Relaxed structures from a DFT study of Si on Al's site next to a vacancy of O in Al2O3 (C2/m); on the Al site with 4 O at a mean 1.77 Å and the O site with 3 Al at a mean 1.79 Å

They can include metastable forms, forms that only their symmetry keeps from distorting, and reference structures, such as a clean host or a free molecule. Many lattices were held, and may come from another functional. Learned potentials proposed many of the starting structures, and made any amorphous part.

A supercell with the defect (75 Al, 113 O and 1 Si atoms, net moment 1 μB), relaxed in HSE06:
189
Lattice="1.3533 11.64 -5.4554 -10.4556 5.82 -5.4297 3.1978 7.275 10.8979" pbc="T T T"
Al -8.428 14.554 -9.273
Al -8.425 17.465 -9.277
O -8.063 11.648 -7.568
O -8.037 14.551 -7.563
O -8.032 17.463 -7.567
Al -5.235 12.999 -7.058
Al -5.214 15.96 -7.053
O -4.306 14.477 -6.761
Al -8.372 10.194 -6.433
Al -8.354 13.099 -6.428
Al -2.462 14.515 -6.439
Al -8.342 16.008 -6.431
O -6.516 10.258 -5.853
O -0.604 11.63 -5.823
O -6.515 13.085 -5.804
O -6.508 15.995 -5.804
O -6.507 18.913 -5.808
O -8.488 8.748 -5.064
O -2.585 10.183 -5.079
O -8.509 11.639 -5.061
O -2.617 13.059 -5.089
O -8.5 14.547 -5.064
O -2.602 15.987 -5.077
Al -6.647 5.824 -4.454
Al -0.745 10.181 -4.451
Al -0.76 13.083 -4.464
Al -6.665 8.703 -4.444
Al -6.665 11.655 -4.449
Al -6.665 14.553 -4.443
Al -6.66 17.459 -4.444
Al -6.659 20.37 -4.447
O -4.803 8.725 -4.195
O 1.095 10.189 -4.132
O -4.82 11.647 -4.134
O 1.086 13.096 -4.136
O -4.823 14.552 -4.111
O -4.818 17.459 -4.116
Al -3.874 7.266 -3.849
Al -3.89 10.187 -3.848
Al -3.89 13.097 -3.823
Al -3.887 16.005 -3.822
O -6.963 4.359 -3.306
O -6.961 7.268 -3.299
O -1.056 8.73 -3.316
O -6.94 10.178 -3.33
O -1.062 11.638 -3.319
O -6.972 13.097 -3.304
O -1.077 14.541 -3.325
O -6.974 16.005 -3.305
O -6.96 18.913 -3.314
O -6.959 21.828 -3.314
O -3.504 4.333 -2.118
O -3.498 7.267 -2.132
O -3.499 10.179 -2.137
O -3.484 13.095 -2.119
O -3.482 16.007 -2.115
O -3.479 18.914 -2.122
Al -0.673 5.82 -1.602
Al -6.563 7.254 -1.593
Al -0.666 8.735 -1.607
Al -6.564 10.179 -1.611
Al -0.664 11.644 -1.61
Al -6.569 13.095 -1.596
Al -0.668 14.554 -1.616
Al -6.574 16.004 -1.596
Al -0.672 17.474 -1.607
Al -6.577 18.913 -1.602
Al -6.56 21.824 -1.605
O 0.252 4.361 -1.31
O -5.64 5.788 -1.305
O 0.261 7.276 -1.315
O -5.634 8.72 -1.321
O 0.272 10.189 -1.322
O -5.634 11.638 -1.316
O 0.272 13.101 -1.329
O -5.634 14.551 -1.308
O 0.262 16.014 -1.32
O -5.636 17.459 -1.312
O -5.633 20.366 -1.316
Al -3.801 5.804 -0.992
Al -3.793 8.725 -0.994
Al -3.788 11.638 -0.987
Al 2.115 13.098 -1.004
Al -3.791 14.548 -0.98
Al -3.798 17.463 -0.983
Al -3.793 20.375 -0.992
O -1.975 2.883 -0.372
O -1.972 5.811 -0.364
O -1.965 8.73 -0.369
O -7.859 10.187 -0.363
O -1.959 11.64 -0.367
O -7.867 13.096 -0.353
O -1.957 14.558 -0.365
O -1.959 17.463 -0.342
O -3.951 7.272 0.373
O -3.946 10.192 0.372
O 1.962 11.639 0.362
O -3.939 13.109 0.384
O 1.961 14.556 0.357
O -3.944 16.012 0.389
O -3.947 18.917 0.374
O -3.94 21.827 0.375
Al -2.126 4.36 1
Al -2.123 7.28 1.002
Al -2.112 10.202 1.003
Al -8.012 11.642 1.007
Al -2.103 13.118 1.028
Al -2.114 15.997 0.999
Al -2.108 18.94 0.98
O -0.283 4.362 1.323
O -0.281 7.277 1.323
O -6.169 8.732 1.331
O -0.269 10.188 1.32
O -6.171 11.645 1.331
O -0.257 13.096 1.314
O -6.179 14.548 1.334
O -0.273 16.008 1.349
O -6.177 17.458 1.334
O -0.275 18.901 1.319
O -6.166 20.374 1.335
Al 0.664 2.913 1.605
Al 0.65 5.82 1.61
Al -5.238 7.276 1.626
Al 0.659 8.731 1.611
Al -5.237 10.189 1.621
Al 0.67 11.641 1.611
Al -5.235 13.098 1.625
Al 0.675 14.547 1.615
Al -5.248 16.003 1.625
Al 0.673 17.457 1.612
Al -5.243 18.914 1.62
O -2.429 5.82 2.139
O -2.423 8.742 2.133
O -2.412 11.659 2.139
O -2.414 20.362 2.133
O -2.367 14.578 2.153
O -2.445 17.511 2.16
O 1.067 2.916 3.313
O 1.058 5.824 3.316
O 1.052 8.736 3.32
O -4.837 10.187 3.329
O 1.065 11.644 3.321
O -4.836 13.098 3.329
O 1.158 14.525 3.301
O -4.865 16.018 3.333
O 1.071 17.43 3.319
O 0.995 20.31 3.33
Al -2.015 8.769 3.839
Al -2.004 11.732 3.848
Si -2.116 17.259 3.805
Al -1.898 14.819 3.881
O -1.095 7.295 4.13
O -1.093 10.234 4.13
O -6.979 11.639 4.144
O -1.073 13.194 4.133
O -6.98 14.548 4.149
O -1.196 18.699 4.094
Al 0.758 4.367 4.452
Al 0.751 7.28 4.453
Al 0.748 10.195 4.456
Al -5.135 11.647 4.465
Al 0.756 13.101 4.456
Al -5.115 14.553 4.46
Al 0.81 15.959 4.454
Al 0.744 18.852 4.464
O -3.309 8.737 5.089
O 2.588 10.179 5.08
O -3.304 11.655 5.092
O 2.604 13.08 5.088
O -3.286 14.573 5.109
O 2.612 16.004 5.084
O 0.604 5.82 5.816
O 0.597 8.727 5.821
O 0.605 11.635 5.821
O -5.288 13.104 5.83
O 0.652 14.519 5.847
Al 2.435 8.728 6.441
Al 2.437 11.637 6.442
Al -3.461 10.191 6.455
Al 2.456 14.538 6.458
O -1.622 10.175 6.779
O -1.614 13.085 6.785
Al -0.698 8.716 7.064
Al -0.687 11.628 7.068
O 2.128 7.274 7.58
O 2.122 10.177 7.583
O 2.141 13.084 7.59
Al 2.541 7.273 9.288
Al 2.53 10.175 9.289
